Task: estimate the DFT-PBE result for InAlBN₃ (P3m1).
Answer: volume 10.8 Å³/atom

Q: What does LAK give for ordered In₀.₅Ga₀.₅N (P4̄m2)?
A: The volume is 13.9 Å³/atom.

Task: estimate the DFT (LDA) result for ordered In₀.₅Ga₀.₅Sb₀.₅As₀.₅ (Cm).
Answer: volume 27.8 Å³/atom

Task: estimate the DFT-PBEsol result for PbSiP2 (P3m1).
Answer: volume 26.1 Å³/atom